| Compound | Symmetry | Method | Energy of formation [eV per atom] |
|---|---|---|---|
| F3 Li1 Ni1 | Pnma | r2SCAN | -2.60 |